Calculated properties

Calculations on Li2CuAs [Fm-3m] (on the lattice of Li2NaAs) with LDA yield a mean distance to the nearest neighbour of 2.715 Å and a mean distance from the Cu site to its 8 nearest neighbours of 2.715 Å. Calculations on AlGa3N4 [R-3m, no. 166] (+1.5% biaxial strain in the (0001) plane) with GFN1-xTB (tight binding) yield a volume of 11.1 Å³/atom. With r2SCAN, we obtain for wurtzite cadmium(II) telluride [P63mc, no. 186] a lowest optical phonon at the zone centre (negative if imaginary) of 28.48 cm⁻¹. Calculations on ilmenite-type lithium metatantalate (+5.4% shear strain between [11-20] and [0001]) with GW (G₀W₀@PBEsol) yield a theoretical band gap of 6.35 eV. In experiments on unstrained LiTaO3 (R3c), the band gap is 4.7 eV. Calculations on Ga2Mg2O5 [P21/m, no. 11] with PBE0@PBE yield a theoretical smallest direct gap of 5.004 eV. With PBEsol, we obtain for chalcopyrite CGSe (+1.6% biaxial strain in the (001) plane, other dimensions held) an energy relative to the unstrained cell of 4.893 meV/atom and a mean in-plane stress, positive in tension of 2.270 GPa. With MACE-MPA-0 (machine-learned potential), we obtain for Li2TaNbO6 [R3] (-4.5% uniaxial strain along [11-20], other dimensions held) an energy relative to the unstrained cell of 15.17 meV/atom and a uniaxial stress, positive in tension of -10.34 GPa. Calculations on AlGaCu2Se4 [I-4, no. 82] with LDA yield a theoretical smallest direct gap of 0.408 eV.